First-principles data

Si at the P position (Si_{P}) (site 2 of 2) in Al7P2As3Sb2 [#160] (1/8 substitution) was studied in r2SCAN+rVV10, where its substitution energy E_sub equals 1.94 eV.
V3CrMn [#63] was studied in r2SCAN-L, where its average DOS within approximately ±0.2 eV of the Fermi level equals 0.686 states/eV per atom.
A (11-20) slab of PtPd2Ge4 [#166] (t_film = 5.9 Å) was studied in DFT-HSE06, where its average DOS within approximately ±0.2 eV of the Fermi level equals 0.276 states/eV per atom.
A (110) film of NaBa2RuO6 (about 12 Å thick, with N for the outermost O) was studied in DFT-HSE06 (remark: doubtful), where its electron affinity (EA) equals 4.04 eV.
Within DFT-HSE06, A15 V3Ir [Pm-3n] is found to have an average DOS within approximately ±0.4 eV of the Fermi level of 0.414 states/eV per atom.
Within DFT-PBEsol, a (100) slab of TlHfS2Cl [#11] (t_film = 16.0 Å) is found to have a surface energy per unit area of 0.17 J m-2.
Cr at the Al position (Cr_{Al}) in aluminum nitride [#216] (1/27 substitution) was studied in DFT-r2SCAN, where its lattice constant a equals 4.376 angstrom, its ⟨d_NN⟩ (dopant site, 4-fold coordination) equals 1.951 angstrom and its ΔV_atom/V_atom equals 0.447 %.
Within EV93, a neutral Al-on-Co antisite (Al_{Co}) (site 3 of 3) in Co5PtAl6 [#65] (36 atoms per supercell) is found to have an average DOS within approximately ±0.4 eV of the Fermi level of 0.410 states/eV per atom, a near-E_F spin polarization of 31.38 %, a net magnetic moment of the simulation cell (spin only) of 6.066 μB and a maximum local spin moment of 0.626 μB.
Si at the P position (Si_{P}) in In7P3As4 [#146] (1/6 substitution) was studied in DFT (LDA) (remark: doubtful), where its net magnetic moment of the simulation cell (spin only) equals 0.193 μB and its maximum local spin moment equals 0.015 μB.
Al2BP2As [I-4m2] was studied in DFT-PBEsol, where its lowest zone-centre optic mode frequency (negative when imaginary) equals 91.42 cm^-1.
A neutral missing P atom (v_{P}) (next to 3 Mo, 2 Nb and 1 Ta) in TaNbMoP3 [#8] (36 atoms per supercell) was studied in DFT-HSE06, where its average DOS within approximately ±0.4 eV of the Fermi level equals 0.326 states/eV per atom.
A neutral C interstitial in Hf2SnSb3 [P-4m2] (24-atom cell, from the pure elements) was studied in MS2 (remark: doubtful: it includes the strain energy of another functional's geometry), where its formation energy equals 1.51 eV.
Hf2TaS4Te2 [P3m1] was studied in HSE06+D3(BJ), where its average DOS within approximately ±0.4 eV of the Fermi level equals 0.303 states/eV per atom.
ZrW2CrMo2N6 [#149] was studied in MACE-MPA-0 (machine-learned potential), where its mean atomic volume equals 10.2 Å³ per atom.
TiRhCu [#107] was studied in HSE03, where its theoretical E_gap equals 0.00 eV.
Within DFT-PBEsol, a neutral In-on-Cu antisite (In_{Cu}) (site 2 of 2) in ordered Cu3In0.5Ga0.5 [#187] (24-atom cell, chemical potentials of the pure elements) is found to have a formation energy of 0.84 eV.